MACE-MPA-0 (machine-learned potential) run on CsZnBiF6 [P312], -0.5% biaxial strain in the (10-10) plane finished: energy difference ΔE with respect to the unstrained lattice = 0.100 meV/atom, mean biaxial stress (tension positive) = -0.142 GPa
LDA run on Sr₂SbH [P4/nmm, #129] finished: electron effective mass = 0.52 m0